First-principles data

organosilica glass (SiCOH) with Si:CH3 = 3:1 (model composition Si$_{30}$C$_{10}$O$_{55}$H$_{30}$), reaction Si-CH3 + H2O → Si-OH + CH4 of one molecule with one Si-CH3 bond, representative scissile bond of 1.83 Å, attacked Si center bearing 3 O and 1 C, departing C bearing 3 H and 1 Si, angled 110°, 111° and 111° from that bond | r2SCAN on r2SCAN+rVV10 geometries (remark: the same calculation in r2SCAN+rVV10 missed its lab check on reaction energies; the glass is a bond-switching model) | reaction energy ΔE (from the isolated molecule and bare glass, byproduct released as gas, negative if favorable) -1.23 eV
the gas-phase reaction SnCp2 → SnCp + Cp | a collision-limit estimate on r2SCAN-D4//PBE0-D3(BJ) (remark: not checked against measurements) | log₁₀ of the upper-bound high-pressure-limit rate coefficient in s⁻¹ at 200 °C -7.9 | log₁₀ of the upper-bound high-pressure-limit rate coefficient in s⁻¹ at 300 °C -2.9 | log₁₀ of the upper-bound high-pressure-limit rate coefficient in s⁻¹ at 400 °C 0.6
gas-phase reaction Ga(OMe)3 → GaH(OMe)2 + HCHO | ωB97M-V//PBE0-D3(BJ) (remark: not checked against measurements) | ΔH‡ (298 K), one step 168.0 kJ/mol | Gibbs free energy of activation at 298 K and 1 bar (one step) 171 kJ/mol | Gibbs free energy of activation at 500 K and 1 bar (one step) 171 kJ/mol | Gibbs free energy of activation at 700 K and 1 bar (one step) 171 kJ/mol
non-crystalline In–Ga–Zn oxide with [In]:[Ga]:[Zn] = 1:1:2, O atom (bonded to 3 In and 1 Zn; 3.53 Å from the defect) at an O vacancy holding one H (charge +1; as H on metal; the missing O was bonded to 1 In, 1 Ga and 2 Zn; nearest metals Zn at 2.0 Å, Zn at 2.0 Å, In at 2.2 Å, Ga at 2.5 Å and Zn at 3.4 Å) | DFT-r2SCAN (remark: such values missed their lab check; a learned potential made the glass) | ¹⁷O quadrupolar coupling constant C_Q -1.73 MHz | asymmetry parameter η of the electric field gradient tensor 0.26
Al(C$_{2}$H$_{5}$)F$_{2}$ on Al/Rh-terminated RhAl(110) | detailed balance with unit sticking on rev-vdW-DF2 (remark: this method missed its lab check on binding energies) | log10 of the desorption rate constant in s⁻¹ at 200 °C -1.8 | log10 of the desorption rate constant in s⁻¹ at 300 °C 1.7 | log10 of the desorption rate constant in s⁻¹ at 400 °C 4.0
amorphous InGaZnO$_{4}$ quenched at 3 K/ps, O atom (bonded to 1 In, 1 Ga and 2 Zn; 2.93 Å from the defect) at interstitial H (charge -1; as H on metal; nearest metals Zn at 1.7 Å, In at 1.8 Å, In at 2.8 Å, Ga at 3.3 Å and Zn at 3.5 Å) | DFT-r2SCAN (remark: not checked against measurements; a learned potential made the glass; usually not the lowest form at this charge; without the cell's charged background, about 0.2 eV higher per unit of positive charge; with the core hole its sign may differ) | initial-state chemical shift of the O 1s binding energy from its mean in the defect-free film -0.63 eV | defect-induced initial-state shift in the O 1s binding energy of the same atom 0.29 eV
bare Ru(0001), I atom (bonded to 3 Ru of the surface; one of 2 alike) of reacted SiH2I2 (split into Si (on Ru), 2 × H (on Ru) and 2 × I (on Ru)), coverage 0.99 per nm² | r2SCAN+rVV10 (remark: other products may be lower) | min. I-Ru bond length (to surface) 2.72 angstrom | longest I–Ru bond length to the surface 2.74 angstrom | z coordinate relative to the highest non-hydrogen atom of the slab without adsorbate 2.2 angstrom
β-Si$_{3}$N$_{4}$ (0001) facet functionalized with NH$_{2}$ at 6.0/nm² and NH at 6.0/nm², C atom (in C3H9AlNO; bonded to 3 H and C; one of 2 alike) of the adsorbed product of the step N-AlMe(OiPr)* + NH3 → N-Al(NH2)(OiPr)* + CH4 (earlier: AlMe2(OiPr) monomer binds at N-H and loses Me as CH4), adsorbed at an areal density of 0.67/nm² | r2SCAN+rVV10 (remark: the product may have lower forms) | C–H bond length 1.09 angstrom | bond distance R(C–C) 1.53 angstrom | z coordinate relative to the highest non-hydrogen atom of the slab without adsorbate 2.2 angstrom
gaseous SiF3O, name: trifluorosiloxy radical | ωB97M-V//ωB97X-D3(BJ) (remark: not checked against measurements) | IE_v 13.66 eV | vertical electron affinity EA_v 3.63 eV | EA_ad 4.40 eV | vertical detachment energy of the anion 5.14 eV
a-SiOCN containing 11 at.% H (Si$_{40}$O$_{40}$N$_{18}$C$_{10}$H$_{14}$ cell), reaction Si-N + H2O → Si-OH + H-N of one molecule with one Si-N bond, for a single 1.68 Å bond selected for its low transition-state energy, attacked Si coordinated by 3 O and 1 N, leaving N by 1 H and 2 Si at 118° and 125° to that bond | rev-vdW-DF2 on r2SCAN+rVV10 geometries (remark: not checked against measurements; the glass is a bond-switching model) | encounter complex energy relative to the infinitely separated molecule and glass -0.58 eV
clean GaN (10-10), reaction In (adatom) + Ga (top layer) → In (top layer) + Ga (adatom) (an adatom's exchange into the top layer), 1.32 nm² surface cell | transition-state theory on HSE06-D3(BJ)//r2SCAN+rVV10 (remark: not checked against measurements) | log10(k/s⁻¹) at 700 °C 1.7 | log10(k/s⁻¹) at 900 °C 3.6 | log10(k/s⁻¹) at 1100 °C 4.9
unsupported (101) nanosheet comprising 6 cationic layers of orthorhombic Pca21-HfO$_{2}$, P along c, adsorption of 1 OH⁻ on the P+ surface and 1 H⁺ on the P− surface per 36 Å² | PBEsol on r2SCAN+rVV10 geometries (remark: not checked against measurements; sensitive to the arrangement of H) | vacuum level offset ΔE$_{vac}$ (positive polar face minus negative polar face) 0.10 eV
non-crystalline In–Ga–Zn oxide with [In]:[Ga]:[Zn] = 10:1:1, In atom (with a share of the trapped electrons; neighbours O at 2.14, 2.18, 2.39 and 2.49 Å; nearest metal In at 3.20 Å; 1.79 Å from the defect) at an O vacancy (charge 0; the missing O was bonded to 3 In; nearest metals In at 1.8 Å, In at 1.8 Å, In at 3.0 Å, In at 3.2 Å and In at 3.5 Å) | r2SCAN ΔSCF (remark: not checked against measurements; a learned potential made the glass) | indium 3d core-level binding energy minus its mean value in the film without defects -0.38 eV
isolated neutral Pd–Pb atom pair, lowest-energy spin-unrestricted solution found | scalar-relativistic r2SCAN | net number of unpaired spins at a separation of 1.6 Å 2 | net number of unpaired spins at a separation of 1.8 Å 0.00 | net number of unpaired spins at a separation of 2 Å 0.00 | net number of unpaired spins at a separation of 2.2 Å 0.00 | net number of unpaired spins at a separation of 2.4 Å 0.00
gas-phase dissociative ionization e⁻ + ZnMe(hfac) → ZnMe⁺ + hfac + 2 e⁻, hfac: hexafluoroacetylacetonato | PBE0-D3(BJ)//ωB97X-D3(BJ) (remark: not checked against measurements) | thermodynamic threshold energy at 0 K 11.67 eV
non-crystalline In–Ga–Zn oxide with [In]:[Ga]:[Zn] = 1:1:4, Zn atom (bonded to 5 O; 2.68 Å from the defect) at interstitial H (charge +1; as a hydroxyl; nearest metals Zn at 2.4 Å, Ga at 2.5 Å, Zn at 2.7 Å, Zn at 2.7 Å and Zn at 2.7 Å) | DFT-r2SCAN (remark: such values missed their lab check; a learned potential made the glass; includes a lasting rearrangement of the glass) | nuclear quadrupole coupling constant C_Q of ⁶⁷Zn -18.6 MHz | asymmetry parameter η of the electric field gradient tensor 0.43
gas-phase dissociative ionization e⁻ + P(iPr)Cl2 → PCl2 + iPr⁺ + 2 e⁻ | CCSD(T)//ωB97X-D3(BJ) (remark: not checked against measurements) | thermodynamic threshold energy at 0 K 10.28 eV
isolated neutral P–Ti atom pair, lowest-energy electronic state found | scalar-relativistic r2SCAN | HOMO eigenvalue at an interatomic distance of 1.6 Å -4.18 eV | HOMO eigenvalue at an interatomic distance of 1.8 Å -4.36 eV | HOMO eigenvalue at an interatomic distance of 2 Å -4.49 eV
ordered Hf$_{0.5}$Zr$_{0.5}$O$_{2}$ (Pc), H–O defect pair ($\mathrm{H_{i}}$–$\mathrm{O_{i}}$), polar orthorhombic phase, alternating Hf/Zr (001) layers, charge state +1, O site coordinated by 2 Zr (2.04–2.16 Å) and 1 Hf (2.13 Å) | DFT-r2SCAN (remark: such values missed their lab check) | O 1s binding energy shift relative to defect-free bulk in the initial-state approximation (single atom 0.9 Å from the defect centre) 1.83 eV | O 1s binding energy shift relative to defect-free bulk in the initial-state approximation (single atom 1.6 Å from the defect centre) 2.38 eV | O 1s binding energy shift relative to defect-free bulk in the initial-state approximation (single atom 2.1 Å from the defect centre) 0.16 eV | O 1s binding energy shift relative to defect-free bulk in the initial-state approximation (single atom 2.7 Å from the defect centre) 0.42 eV | O 1s binding energy shift relative to defect-free bulk in the initial-state approximation (single atom 2.8 Å from the defect centre) 0.15 eV | O 1s binding energy shift relative to defect-free bulk in the initial-state approximation (single atom 2.9 Å from the defect centre) 2.43 eV
an isolated pair of neutral Zr and Tl atoms, lowest electronic state found, positive if the Tl end is positive | scalar-relativistic r2SCAN | net electric dipole at a pair distance of 0.35 Å -3.70 D | net electric dipole at a pair distance of 0.4 Å -4.17 D | net electric dipole at a pair distance of 0.45 Å -1.07 D | net electric dipole at a pair distance of 0.5 Å -2.23 D | net electric dipole at a pair distance of 0.6 Å -5.79 D | net electric dipole at a pair distance of 0.7 Å -5.42 D
an O vacancy holding one H in amorphous In-Ga-Zn oxide (In:Ga:Zn = 3:1:1), mean over sites | HISS + transition-state theory with r2SCAN prefactors (remark: a learned potential made the glass; not checked against measurements; in r2SCAN it would probably ionise first at some sites) | order of magnitude (log10) of the per-second rate of the lowest-barrier H hop among the metals at 100 °C, charge state +1 -6.6 | order of magnitude (log10) of the per-second rate of the lowest-barrier H hop among the metals at 250 °C, charge state +1 -0.9 | order of magnitude (log10) of the per-second rate of the lowest-barrier H hop among the metals at 400 °C, charge state +1 2.3
gas-phase reaction Mg(allyl)2 → Mg(allyl) + allyl | a collision-limit estimate on CCSD(T)//PBE0-D3(BJ) (remark: not checked against measurements; the program warned about an electronic state) | log₁₀ of the upper-bound high-pressure-limit rate coefficient in s⁻¹ at 200 °C -5.0 | log₁₀ of the upper-bound high-pressure-limit rate coefficient in s⁻¹ at 300 °C -0.8 | log₁₀ of the upper-bound high-pressure-limit rate coefficient in s⁻¹ at 400 °C 2.1
non-crystalline In–Ga–Zn oxide with [In]:[Ga]:[Zn] = 1:4:1, O atom (neighbours Ga at 1.79 Å (which has 4 O), Zn at 2.02 Å (4 O), In at 2.14 Å (5 O); H at 2.22 Å; 2.22 Å from the defect) at interstitial H (charge -1; as H on metal; nearest metals Ga at 1.5 Å, Zn at 1.7 Å, Ga at 2.9 Å, Ga at 3.3 Å and Ga at 3.4 Å) | r2SCAN ΔSCF (remark: not checked against measurements; a learned potential made the glass; usually not the lowest form at this charge; without the cell's charged background, about 0.2 eV higher per unit of positive charge) | oxygen 1s core-level binding energy minus its mean value in the film without defects -0.82 eV
first transition state in the aqueous cleavage of the Si-O bond of SiF3-OAs(OH)2 (a cluster model of arsenic-doped oxide) by OH⁻, 3 further explicit waters, etchant at 1 mol/L, associative path; at this point: Si-O forms and H transfer | ωB97M-V/SMD//B3LYP-D4 | Si-O Wiberg bond order (bond to the leaving group) 0.88 | IAO-derived charge of the silicon center 2.05 e | IAO charge q(O) of the leaving atom -1.00 e | WBI of the forming Si–O bond 0.13